Computed values

FePt₆Zn (P4/mmm) by MS-PBEl -> net magnetic moment μ 0.53 Bohr magnetons per atom
Mg₂Cd₃ZnS₆ (P2/m), -3% [001] uniaxial strain by HSE06@PBE (remark: doubtful: the cell's symmetry or starting geometry may have kept it from a lower structure) -> computed band-gap energy 1.09 eV
Ca3V2O8 (C2/m) by HSE06 -> volume per atom 13.1 Å^3/atom
Rb2Al2PbSn (P4mm) by r2SCAN -> volume per atom 33.0 Å^3/atom
CoZn₆Pd (P4/mmm) by BEEF-vdW -> volume per atom 14.0 Å^3/atom
Ti2PdNiSi4 (Pm), -1.2% uniaxial strain along [010] by r2SCAN -> volume per atom 13.6 Å^3/atom
Ba₂OsP₂ (I4/mmm), under an applied pressure of 1 GPa by r2SCAN -> a 4.583 angstrom, c 14.43 angstrom, density ρ 5.772 g/cm³, mean NN distance 2.611 angstrom, distance from osmium to the closest atom in its first coordination shell 2.201 angstrom, first-shell Os bond distance (max.) 2.201 angstrom
GeSc₂Te₄ (I4̄m2) by r2SCAN+rVV10 -> volume per atom 28.8 Å^3/atom